PBE0-D3(BJ)//ωB97X-D3(BJ) gives the gas-phase dissociative electron attachment e⁻ + CuCl(NMe3) → Cu(NMe3) + Cl⁻ (remark: not checked against measurements) a thermochemical reaction threshold ΔE(0 K) of 1.40 eV.